Calculated properties

compound; case; functional; remark; result
amorphous HfO2 with 6.7 OH per 100 Å² of surface; "reaction HfCl4 → HfCl3* + Cl* at a full inhibitor layer of butyltrihydroxysilane (bound by Si(nBu)(OH)3 + OH* → SiC4H11O3* + H2O; 4.2 per nm²), less one molecule per cell,, surface cell area 1.19 nm², p = 10 Pa"; transition-state theory on HSE06-D3(BJ)//r2SCAN+rVV10; "not checked against measurements; from a constrained structure, not a true saddle; one patch of a glass that a learned potential made; other bonds change too; the inhibitors move aside, over an unknown barrier; the product can fall back, so it assumes a further step that takes 1 s; the reference layer relaxed to a lower form; the top may be a constrained point on the way into the layer; with estimated vibrations"; "log10(net TOF / s⁻¹) at 150 °C, without competing reactions -2.1; log10(net TOF / s⁻¹) at 250 °C, without competing reactions -1.7; log10(net TOF / s⁻¹) at 350 °C, without competing reactions -1.5"
clean TiN(100) surface; "reaction Mo(CO)6 → Mo(CO)5* + CO* at a full inhibitor layer of pivalic acid (bound by tBuCOOH → C5H9O2* + ½ H2; 3.9 per nm²), surface cell area 1.78 nm², p = 10 Pa"; transition-state theory on rev-vdW-DF2//r2SCAN+rVV10; "not checked against measurements; from a constrained structure, not a true saddle; its electronic state is in doubt; the reference layer relaxed to a lower form; with estimated vibrations"; base-10 logarithm of the unimolecular rate constant from the adsorbed state in s⁻¹ at 250 °C -48.5
bare Cu(111); "reaction HfCp(NMe2)3 → Hf(C5H5)(NMe2)2* + NMe2* (HfCp(NMe2)3 = (cyclopentadienyl)tris(dimethylamido)hafnium) at a full inhibitor layer of (dimethylamino)dimethyl(octyl)silane (bound by SiMe2(nOct)(NMe2) → SiC12H28N* + ½ H2; 1.3 per nm²), 1.48 nm² cell"; optB88-vdW//r2SCAN+rVV10; "not checked against measurements; an unconfirmed saddle"; "energy of the transition state with respect to the separated reactants 1.43 eV; activation energy from the adsorbed state 2.43 eV; ΔETS = ETS(with inhibitor) − ETS(without inhibitor), best site on each surface 1.83 eV"
bare tungsten(110); "reaction HfCl4 → HfCl3* + Cl* at a full inhibitor layer of FC6H4NH2 (bound by FC6H4NH2 → C6H5NF* + ½ H2; 2.7 per nm²), less one molecule per cell,, 1.48 nm² supercell"; r2SCAN+rVV10; not checked against measurements; final-state energy with products adsorbed, relative to reactants at infinite separation -3.26 eV
dehydrated amorphous SiO2 with 1.4 free OH groups per nm² and strained, exposed Si atoms; HfCl4 adsorbed, 1.45 nm² supercell; transition-state theory on ωB97M-V//r2SCAN+rVV10; "not checked against measurements; one patch of a glass that a learned potential made; the slab has a lower form"; "activation energy of non-dissociative desorption at 250 °C (Arrhenius) 1.19 eV; log10 of the molecular desorption rate constant in s⁻¹ at 150 °C 2.9; log10 of the molecular desorption rate constant in s⁻¹ at 250 °C 5.7; log10 of the molecular desorption rate constant in s⁻¹ at 350 °C 7.5; log10 of the molecular desorption rate constant in s⁻¹ at 450 °C 8.8"
bare ruthenium(0001); "reaction Hf(NMe2)4 → C8H23HfN4* + H* (by C-H scission; Hf(NMe2)4 = tetrakis(dimethylamido)hafnium) at a full inhibitor layer of benzenethiol (bound by PhSH → C6H5S* + ½ H2; 1.9 per nm²), 1.57 nm² supercell"; optB88-vdW//r2SCAN+rVV10; "not checked against measurements; the inhibitors move aside, over an unknown barrier"; "energy of the transition state with respect to the separated reactants -0.25 eV; activation energy from the adsorbed state 0.76 eV; ΔETS = ETS(with inhibitor) − ETS(without inhibitor), best site on each surface 2.47 eV; final-state energy with products adsorbed, relative to reactants at infinite separation -0.50 eV"